[PBE0-D3(BJ)] gas-phase reaction SiH4 → SiH3 + H (remark: not checked against measurements): ΔH_r(T = 298 K) = 365.3 kJ mol⁻¹, molar reaction entropy at 298 K, 1 bar = 127 J/(mol K)
[optB88-vdW//PBE0-D3(BJ)] gas-phase reaction Al(C2H5)2(MeCp) → Al(C2H5)(MeCp)(CH2) + CH3 (remark: not checked against measurements): ΔH_r(T = 298 K) = 333.2 kJ mol⁻¹
[PBE0-D3(BJ)//ωB97X-D3(BJ)] gas-phase reaction Si(CH3)2(N(CH3)2)2 + SiH(OSiH3)3 → SiH(CH3)2(N(CH3)2) + Si(OSiH3)3(N(CH3)2), second reactant: a molecular model of a hydride; surface modeled: silica (remark: not checked against measurements): ΔH_r(T = 298 K) = -7.9 kJ mol⁻¹
[PW6B95-D3(BJ)//ωB97X-D3(BJ)] gas-phase silylation Mo((CH3)3CN)2(N(CH3)2)2 + SiH4 → Mo((CH3)3CN)2(N(CH3)2)(SiH3) + HN(CH3)2 (remark: not checked against measurements): ΔH_r(T = 298 K) = 23.9 kJ mol⁻¹
[CCSD(T)//PBE0-D3(BJ)] the gas-phase reaction Bi(NMe2)3 + NH3 → Bi(NH2)(NMe2)2 + HNMe2 (remark: not checked against measurements): 298 K reaction enthalpy = 5.8 kJ mol⁻¹
[r²SCAN-D4//PBE0-D3(BJ)] gas-phase reaction N2 → 2 N (remark: not checked against measurements): ΔH_r(T = 298 K) = 909.5 kJ mol⁻¹
[ωB97M(2)//PBE0-D3(BJ)] gas-phase reaction MoO2Br → MoO2 + Br (remark: not checked against measurements): ΔH_r(T = 298 K) = 391.3 kJ mol⁻¹
[r²SCAN-D4//ωB97X-D3(BJ)] protolytic elimination of HCl from WCl5 + HCOOH to form W(HCOO)Cl4 in the gas phase (remark: the same calculation in ωB97M-V missed its lab check on transition metals' reaction enthalpies; strong spin-orbit coupling is left out): ΔH_r(T = 298 K) = -26.6 kJ mol⁻¹
[ωB97M(2)//PBE0-D3(BJ)] the gas-phase reaction SiMe3(tBu) → SiHMe3 + Me2C=CH2 (remark: not checked against measurements): 298 K reaction enthalpy = 105.2 kJ mol⁻¹
[r²SCAN-D4//ωB97X-D3(BJ)] the gas-phase ligand exchange ScBr3 + BH3 → ScHBr2 + BH2Br (remark: not checked against measurements): ΔH_r(T = 298 K) = 137.1 kJ mol⁻¹
[optB88-vdW//PBE0-D3(BJ)] gas-phase reaction CoCp2 → Co + [CH]1[CH][CH][CH]([CH]2[CH][CH][CH][CH]2)[CH]1 (remark: not checked against measurements; a ground state's spin is unsure): ΔH_r(T = 298 K) = 481.6 kJ mol⁻¹
[PBE0-D3(BJ)] gas-phase reaction Si(vinyl)(OMe)3 → SiH(OMe)3 + C2H2 (remark: not checked against measurements): 298 K reaction enthalpy = 207.3 kJ mol⁻¹, ΔS of reaction at T = 298 K and p = 1 bar = 152 J/(mol K)